1. 4H-SiC in P63mc, Gd on Si's site, 4H polytype, quasi-cubic (k) Si site, charge -1, no free-carrier scattering, averaged over directions: r2SCAN + T-matrix and Boltzmann transport (remark: this method missed its lab check on dopants that give free carriers; the defect's scattering is probably a little low) lattice thermal conductivity at 300 K (1e17 defects/cm³) 425 W/(m K), lattice thermal conductivity at 300 K (1e18 defects/cm³) 399 W/(m K), lattice thermal conductivity at 300 K (1e19 defects/cm³) 298 W/(m K), lattice thermal conductivity at 300 K (1e20 defects/cm³) 132 W/(m K)